formula	symmetry	system	functional	remark	result
BaSrScNbO6	P4/nmm	-1.2% axial strain in the [110] direction	PET-OMAD-S (machine-learned potential)	-	ΔE vs. the undeformed cell 1.787 meV per atom; uniaxial tensile stress (negative in compression) -3.587 GPa
HfZrS2Se2	P-3m1	-2% (0001) biaxial strain	PET-OMAD-S+D3(BJ) (machine-learned potential)	-	ΔE vs. the undeformed cell 7.120 meV per atom; mean biaxial stress (tension positive) -2.812 GPa
FePtNi2	Pmmm	+1.2% (001) biaxial strain	PET-OMat-S (machine-learned potential)	-	ΔE vs. the undeformed cell 3.497 meV per atom; mean biaxial stress (tension positive) 3.719 GPa
elpasolite Cs2LiYCl6	Fm-3m	-1.6% uniaxial strain along [001]	DFT-PBE	-	ΔE vs. the undeformed cell 0.409 meV per atom; uniaxial tensile stress (negative in compression) -0.262 GPa
GaAlN2	P3m1	+1% biaxial strain in the (0001) plane	DFT-PBE	doubtful: it includes the strain energy of another functional's geometry	ΔE vs. the undeformed cell -2.572 meV per atom
ZrVC2	P4/mmm	+1.5% (001) biaxial strain	PET-OMat-S (machine-learned potential)	-	ΔE vs. the undeformed cell 8.188 meV per atom; mean biaxial stress (tension positive) 7.579 GPa
Hg4S2SeTe	P3m1	-1% (11-20) biaxial strain	DFT-PBE	-	ΔE vs. the undeformed cell 1.038 meV per atom; mean biaxial stress (tension positive) -0.570 GPa
SiGe	Pmma	+1.2% axial strain in the [001] direction	DFT-PBEsol	-	ΔE vs. the undeformed cell 1.032 meV per atom; uniaxial tensile stress (negative in compression) 1.292 GPa
CdZnSeTe	Pmm2	biaxially strained by -2.4% in the (100) plane, cell otherwise fixed	DFT-PBE	-	ΔE vs. the undeformed cell 12.51 meV per atom; mean biaxial stress (tension positive) -2.777 GPa
Li2Ag3In3	Cm	+3% (001) biaxial strain	DFT-PBE	-	ΔE vs. the undeformed cell 8.219 meV per atom; mean biaxial stress (tension positive) 2.355 GPa
VCuO4	Imma	+2% axial strain in the [001] direction	DFT-PBE	-	ΔE vs. the undeformed cell -0.027 meV per atom; uniaxial tensile stress (negative in compression) 0.402 GPa
Pb2SnNb3O9	P-3m1	-1% uniaxial strain along [11-20]	PET-OMAD-S (machine-learned potential)	-	ΔE vs. the undeformed cell 0.406 meV per atom; uniaxial tensile stress (negative in compression) -0.993 GPa
ScIn2N3	Cmc2_1	+1% axial strain in the [001] direction	DFT-r2SCAN	-	ΔE vs. the undeformed cell 0.548 meV per atom; uniaxial tensile stress (negative in compression) 1.274 GPa
rutile TiO2	-	-0.8% axial strain in the [001] direction	Buckingham (force field)	-	ΔE vs. the undeformed cell 0.744 meV per atom; uniaxial tensile stress (negative in compression) -2.953 GPa
corundum V2O3	-	sheared by +1.5% between the [11-20] and [1-100] axes	PET-OMat-S (machine-learned potential)	-	ΔE vs. the undeformed cell 0.410 meV per atom; shearing stress 0.878 GPa
Si2GeSn	Cm	+1% biaxial strain in the (001) plane, other dimensions held	SevenNet-0 (machine-learned potential)	-	ΔE vs. the undeformed cell 1.855 meV per atom; mean biaxial stress (tension positive) 1.176 GPa
MnFe2Ni9	P-3m1	biaxially strained by +4.5% in the (0001) plane, cell otherwise fixed	MEAM (force field)	-	ΔE vs. the undeformed cell 51.70 meV per atom; mean biaxial stress (tension positive) 14.41 GPa
Co2ZrSi2	I4/mmm	-3% (001) biaxial strain	DFT-r2SCAN	doubtful: it includes the strain energy of another functional's geometry	ΔE vs. the undeformed cell 40.08 meV per atom
CrW3C2N2	Fmm2	-2.4% (001) biaxial strain	DFT-PBEsol	doubtful	ΔE vs. the undeformed cell 33.63 meV per atom
GaAl2P2As	Cm	+3% biaxial strain in the (001) plane	GFN1-xTB (tight binding)	-	ΔE vs. the undeformed cell 17.08 meV per atom; mean biaxial stress (tension positive) 3.924 GPa
SnSiGe2	Fmm2	+1% (001) biaxial strain	GFN1-xTB (tight binding)	-	ΔE vs. the undeformed cell 1.255 meV per atom; mean biaxial stress (tension positive) 0.659 GPa
MgZnO2	Pmc2_1	+1% axial strain in the [100] direction	DFT-PBEsol	-	ΔE vs. the undeformed cell 0.458 meV per atom; uniaxial tensile stress (negative in compression) 1.195 GPa
TiSTe	-	sheet, -1% in-plane biaxial strain	DFT-PBE	-	ΔE vs. the undeformed cell 1.649 meV per atom; mean in-plane 2D stress (positive = tensile) -0.699 N/m
Si3C5	P-43m	biaxially strained by -2.25% in the (001) plane, cell otherwise fixed	SevenNet-l3i5 (machine-learned potential)	-	ΔE vs. the undeformed cell 19.33 meV per atom; mean biaxial stress (tension positive) -15.29 GPa